DFT results

PbBa4Sb2 [I-42d] by r2SCAN meta-GGA => density 5.57 g/cm³, energy above competing phases 89 meV/atom, cohesive energy 3.36 eV/atom, states at Fermi level 0.18 per eV per atom
antifluorite Be2C by r2SCAN+rVV10 => density 2.48 g/cm³, energy above competing phases -297 meV/atom, cohesive energy 5.46 eV/atom [lab value: density 2.4 g/cm³, cohesive energy 5.12 eV per atom (cubic, atomization energy from thermochemical data at 298 K)]
MoHg9Tl3K7S20 [C2] by r2SCAN+rVV10 => density 5.24 g/cm³, energy above competing phases 38 meV/atom, cohesive energy 2.82 eV/atom
Mg2CaLi2ON2 [R-3m] by r2SCAN+rVV10 => density 2.71 g/cm³, energy above competing phases 64 meV/atom, cohesive energy 4.06 eV/atom
PtGe2Te2I4 [P-3m1] by rev-vdW-DF2 => density 6.32 g/cm³, energy above competing phases 33 meV/atom
ScMg2Ni [Cmcm] by r2SCAN meta-GGA => density 3.24 g/cm³, energy above competing phases 0 meV/atom, cohesive energy 3.27 eV/atom, states at Fermi level 0.47 per eV per atom
cubic Sc2O3 [Ia-3] by r2SCAN meta-GGA => density 3.85 g/cm³, cohesive energy 7.17 eV/atom [lab value: density 3.89 g/cm³ (D5_3), cohesive energy 7.07 eV per atom (heats of formation)]
AlPd5Mn2 [Pbam] by r2SCAN meta-GGA => density 9.47 g/cm³, energy above competing phases -14 meV/atom, cohesive energy 4.45 eV/atom, states at Fermi level 0.23 per eV per atom
BaO4 [C2/m], spin-paired calculation by r2SCAN+rVV10 => density 4.88 g/cm³, cohesive energy 4.02 eV/atom
Pb2Zr3C2 [P-3m1] by r2SCAN meta-GGA => density 8.91 g/cm³, cohesive energy 6.12 eV/atom, states at Fermi level 0.336 per eV per atom
Zr5N6 [R-3m] by r2SCAN meta-GGA => density 6.08 g/cm³, cohesive energy 6.93 eV/atom, states at Fermi level 0.146 per eV per atom
Zn5Al3CrTa3N12 [Pc] by r2SCAN meta-GGA => density 6.73 g/cm³, energy above competing phases 63 meV/atom, cohesive energy 5.20 eV/atom